orthorhombic GeSi2 (space group Amm2, no. 38) | r2SCAN meta-GGA | cell parameter a 12.84 Å | b 3.886 Å | cell length c 10.85 Å
rhombohedral As4Se3 (space group R-3m, no. 166), Si on the As site (3-fold site), on 1 of 28 sublattice sites | DFT-LDA (remark: doubtful: it includes the strain energy of another functional's geometry) | substitution energy 0.53 eV
orthorhombic Mo2S3Te (space group Pmc2_1, no. 26), sheet, 3 monolayers | DFT-LDA (remark: doubtful) | work function φ 5.89 eV
Ni5Ga4Al (space group P4/mmm) | r2SCAN meta-GGA | density of electronic states g(E) within roughly 0.2 eV on either side of the Fermi level 0.391 states/eV per atom
CoPtF6 (space group P-31c) | GGA-PBEsol | formation energy from the elements -1.48 eV atom⁻¹
orthorhombic Ta5Ru6Pt(010) surface (space group Immm, no. 71), 10.2 Å thin film | r2SCAN meta-GGA | average nearest-neighbour interatomic distance 2.588 Å | film thickness measured between the outermost atomic centers 9.614 Å | min. internuclear distance 2.486 Å
rhombohedral Mg4IrRh3(10-10) surface (space group R-3m, no. 166), 5.0 Å thin film | GGA-PBEsol | surface energy γ 1.80 J m⁻²
tetragonal Sr2HfTiO6 (space group I4/m, no. 87) | WC (remark: doubtful: it includes the strain energy of another functional's geometry) | energy relative to the composition-weighted average of SrTiO3 and SrHfO3 in their I4/mcm forms 9.068 meV/atom
orthorhombic Cd4S3Se (space group Pmmm, no. 47) | SOGGA11 | average volume per atom 21.0 Å3/atom
cubic Sr2OsH6 (space group Fm-3m, no. 225) | GW (G0W0@r²SCAN) | calculated band gap Eg 3.98 eV
triclinic MgCoZn11 (space group P-1, no. 2), neutral Zn vacancy defect (next to 1 Co, 1 Mg and 12 Zn), 26-atom supercell | AM05 (remark: doubtful: a label or description may not fit the structure that was computed) | density of electronic states g(E) within roughly 0.4 eV on either side of the Fermi level 0.338 states/eV per atom
orthorhombic MgZnLa2Sn2 (space group Immm, no. 71) | DFT-LDA | average volume per atom 25.9 Å3/atom
Co3Ga (space group Pm-3m) | DFT-LDA | net spin moment 0.95 Bohr magnetons per atom
CaPtAuAl2 (space group P4/nmm), neutral Ca vacancy, 30-atom cell | HSE06 hybrid DFT | density of electronic states g(E) within roughly 0.4 eV on either side of the Fermi level 0.420 states/eV per atom
cubic CaLaPdAu(110) surface (space group F-43m, no. 216), 12.7 Å thin film | rMS-RPBEl (remark: doubtful) | density of electronic states g(E) within roughly 0.2 eV on either side of the Fermi level 0.725 states/eV per atom
Lu2Au2In (space group P4/mbm), Cd substituting for Au, 1 in 12 | HSE06 hybrid DFT | substitution energy 1.22 eV